Computed values

compound	space group	case	functional	result
Fe3Co4	#166	neutral v(Co) center (site 1 of 2), supercell size: 28 atoms	DFT-PBEsol	average DOS within approximately ±0.4 eV of the Fermi level 0.829 states/eV per atom; electron spin polarization in an energy window around E_F -52.81 %; net magnetic moment of the simulation cell (spin only) 57.28 μ_B; largest single-site spin moment (m_max) 2.778 μ_B
Pd5Se2	C2/c	(001) surface, 10.9 Å film	MACE-MPA-0 (machine-learned potential)	specific surface energy 0.63 J m⁻²